Simulation summary

At the r²SCAN level, ScIn₂O₂ (#164) shows a density ρ of 5.85 g/cm^3, an E_hull (compound itself excluded from the hull) of 61 meV/atom, a cohesive energy per atom of 5.08 eV/atom and a D(EF) of 0.13 per eV per atom.